DFT results

[r²SCAN] Ta3AlC2 MAX phase, under uniaxial strain of +0.5% in the [0001] direction: mean transverse strain = -0.114 %
[PBEsol] triclinic Ca2 O7 V2 [P-1, No. 2], under uniaxial strain of +3% in the [010] direction: volume = 13.3 Å³ per atom
[r²SCAN] hexagonal Ca4 Nb2 Se9 [P63/m, No. 176]: formation energy = -1.49 eV per atom
[HSE06] zinc-blende BeS [F-43m], -2% uniaxial strain along [110]: calculated band gap = 3.97 eV [experimental value: unstrained BeS (F-43m): band gap 5.5 eV]